| Compound | Symmetry | System | Theory | Remark | Result | experiment |
|---|---|---|---|---|---|---|
| ScCuO₂ | #12 | - | r2SCAN | - | calculated band gap 2.51 eV | ScCuO2 (phase not stated): optical gap = 3.3 eV |
| KNaS₂O₅ | #11 | - | PBEsol | - | formation energy -1.60 eV per atom | - |
| Cu₂ZnAl₂Se₅ | #8 | - | r2SCAN+SOC | doubtful: it includes the strain energy of another functional's geometry | formation energy -0.76 eV per atom | - |
| InSnSb | #156 | +1.5% uniaxial strain along [0001] | rev-vdW-DF2 | - | density of states within about 0.2 eV of the Fermi level 0.404 states/eV per atom; mean Fermi velocity 8.476 10⁵ m/s; uniaxial stress, positive in tension 0.401 GPa | - |
| TiSSe | #186 | - | r2SCAN+D3(BJ) | - | lowest optical phonon at the zone centre (negative if imaginary) 26.52 cm⁻¹ | - |
| SrMg3O4 | Pm-3m | - | PBEsol | - | formation energy -2.45 eV per atom | - |
| La2ScAg3 | P4/mmm | - | PBEsol | - | formation energy -0.24 eV per atom | - |
| Co₄PtNi | #191 | at 3 GPa | PBEsol | - | volume 11.3 Å³ per atom | - |
| YLuCu₂Te₄ | #10 | - | HSE06 | - | formation energy -1.10 eV per atom | - |
| HfTi2 | P-6m2 | - | vdW-DF3-opt1 | - | formation energy 0.07 eV per atom | - |
| zirconium nitride | #189 | +2.4% biaxial strain in the (0001) plane, other dimensions held | r2SCAN+rVV10 | - | density of states within about 0.2 eV of the Fermi level 0.677 states/eV per atom | - |
| tricopper silicide | #123 | - | r2SCAN | - | calculated band gap 0.00 eV | - |